Calculated properties

PW6B95-D3(BJ)//ωB97X-D3(BJ) gives the gas-phase reaction Co(CH2CHCH2)(CO)3 + HI → CoI(CO)3 + CH3CHCH2 (remark: the same calculation in ωB97M-V missed its lab check on activation energies) a singlet TS enthalpy relative to isolated reactants (T = 298 K) of 69.0 kJ/mol.

r²SCAN-D4//ωB97X-D3(BJ) gives the gas-phase reaction AlH(CH3)(NH2) + NH3 → AlH(NH2)2 + CH4 (remark: the same calculation in ωB97M-V missed its lab check on activation energies) a singlet TS enthalpy relative to isolated reactants (T = 298 K) of 18.9 kJ/mol.

r²SCAN-D4//ωB97X-D3(BJ) predicts that the gas-phase ligand exchange WH2Cl4 + SiH4 → WH3Cl3 + SiH3Cl (remark: not checked against measurements; a lower saddle may exist) has a singlet TS enthalpy relative to isolated reactants (T = 298 K) of 32.1 kJ/mol.

ωB97M-V//ωB97X-D3(BJ) predicts that the gas-phase addition WOF4 + H2S → W(OH)(SH)F4 (remark: not checked against measurements) has a singlet TS enthalpy relative to isolated reactants (T = 298 K) of 108.7 kJ/mol.

r²SCAN-D4//ωB97X-D3(BJ) predicts that the gas-phase reaction GeH(OH)3 + H2O → Ge(OH)4 + H2 (remark: the same calculation in ωB97M-V missed its lab check on activation energies) has a singlet TS enthalpy relative to isolated reactants (T = 298 K) of 124.9 kJ/mol.

PW6B95-D3(BJ)//ωB97X-D3(BJ) predicts that the gas-phase protolysis AlH(CH3)2 + CH3CH(CH3)OH → Al(CH3CH(CH3)O)(CH3)2 + H2 (remark: the same calculation in ωB97M-V missed its lab check on activation energies) has a singlet TS enthalpy relative to isolated reactants (T = 298 K) of -38.1 kJ/mol.

PBE0-D3(BJ)//ωB97X-D3(BJ) predicts that the gas-phase abstraction reaction between Co(acac)2 and oxygen atoms producing Co(CH3C(O)CHC(CH2)O)(acac) plus OH (acac: acetylacetonate) (remark: the same calculation in ωB97M-V missed its lab check on activation energies) has a Δ‡H at 298 K (quartet path, vs. separated reactants) of -16.2 kJ/mol.

ωB97M-V//ωB97X-D3(BJ) predicts that the gas-phase protolysis Pt(CH3)2(cod) + (CH3)2NNH2 → Pt(CH3N(CH3)NH)(CH3)(cod) + CH4 (cod: 1,5-cyclooctadiene) (remark: this method missed its lab check on activation energies) has a singlet TS enthalpy relative to isolated reactants (T = 298 K) of 137.3 kJ/mol.